- α-aluminum(III) oxide, O-site F complexed with Al-site La (FO–LaAl), charge 0, spin 1/2, about C1 symmetry, nucleus: F with 1 Al at 1.75 Å and 1 La at 2.22 Å, part of the defect, 2.72 Å from the atom with the most spin: HSE (remark: this charge is never the stable one; in a test radical the isotropic part was over 25% off the all-electron value) principal ¹⁹F hyperfine value (smallest in size) 473 MHz, principal ¹⁹F hyperfine value (middle in size) 487 MHz, principal ¹⁹F hyperfine value (largest in size) 802 MHz, core-polarization part of the isotropic ¹⁹F hyperfine coupling -60.8 MHz